Simulation summary

| Crystal | Symmetry | Case | Theory | Remark | Result |
|---|---|---|---|---|---|
| Ba₂In₇Sn | No. 115 | at a pressure of 0.5 GPa | DFT-LDA | doubtful | average DOS within approximately ±0.2 eV of the Fermi level 0.292 states/eV per atom |
| Sc₂ZrTaN₄ | No. 10 | - | SCAN | - | average DOS within approximately ±0.2 eV of the Fermi level 0.272 states/eV per atom |
| Fe₆TlGe | No. 123 | - | WC | - | average DOS within approximately ±0.2 eV of the Fermi level 0.604 states/eV per atom; DOS spin polarization near EF -42.82 %; maximum atom-resolved spin moment 2.477 Bohr magnetons |
| Hf₂TaGe₆ | No. 21 | - | MS0 | - | average DOS within approximately ±0.2 eV of the Fermi level 0.281 states/eV per atom |
| BeZnPb₂As₄ | No. 121 | constrained to the BeZnSn₂As₄ lattice | r2SCAN meta-GGA | - | average DOS within approximately ±0.2 eV of the Fermi level 0.049 states/eV per atom |
| Ti2Cr | I4/mmm | -1.5% biaxial strain in the (001) plane | TASK | - | average DOS within approximately ±0.2 eV of the Fermi level 1.431 states/eV per atom; average electron speed at the Fermi level 2.729 10⁵ m/s |
| B2 VRu | - | - | BEEF-vdW | - | average DOS within approximately ±0.2 eV of the Fermi level 1.770 states/eV per atom; average electron speed at the Fermi level 2.808 10⁵ m/s; Hill-averaged shear modulus GH 78.38 GPa; E_Hill 212.6 GPa; stiffness matrix element C11 319.1 GPa; stiffness matrix element C12 210.2 GPa |
| silver antimony telluride | No. 65 | - | HSE06 hybrid DFT | - | average DOS within approximately ±0.2 eV of the Fermi level 0.242 states/eV per atom |
| V4ZnC2As | P-6m2 | - | DFT (PBEsol) | - | average DOS within approximately ±0.2 eV of the Fermi level 0.527 states/eV per atom |
| strontium copper oxychloride | No. 139 | - | DFT (PBEsol) | - | average DOS within approximately ±0.2 eV of the Fermi level 0.123 states/eV per atom |
| Pt₃Ni₂GeSi₄ | No. 38 | - | r2SCAN meta-GGA | - | average DOS within approximately ±0.2 eV of the Fermi level 0.421 states/eV per atom |
| Hf₄InC₂Sb | No. 187 | at a pressure of 2.5 GPa | WC | doubtful: the average over energy may be far from the value at the Fermi level itself, and can even change the other way | average DOS within approximately ±0.2 eV of the Fermi level 0.338 states/eV per atom |
| MnNi₂Al | No. 123 | - | WC | - | average DOS within approximately ±0.2 eV of the Fermi level 0.498 states/eV per atom; average electron speed at the Fermi level 3.733 10⁵ m/s; DOS spin polarization near EF -33.35 %; maximum atom-resolved spin moment 3.223 Bohr magnetons |
| Hf₄N₃ | No. 166 | +3% (0001) biaxial strain, out-of-plane dimension fixed | r2SCAN meta-GGA | - | average DOS within approximately ±0.2 eV of the Fermi level 0.306 states/eV per atom; energy relative to the unstrained structure 39.75 meV per atom; avg. in-plane stress (+ = tension) 15.45 GPa |
| TaV5Rh2 | P-4m2 | -2% biaxial strain in the (001) plane | HSE06 hybrid DFT | doubtful: the average over energy may be far from the value at the Fermi level itself, and can even change the other way | average DOS within approximately ±0.2 eV of the Fermi level 0.308 states/eV per atom |
| Mn4Fe2PbGa | P-4m2 | - | DFT (PBEsol) | not the ground state; doubtful: the cells may be in different spin or electronic states, so their differences needn't come from the stated change | average DOS within approximately ±0.2 eV of the Fermi level 1.168 states/eV per atom; DOS spin polarization near EF 0.06 %; maximum atom-resolved spin moment 2.234 Bohr magnetons |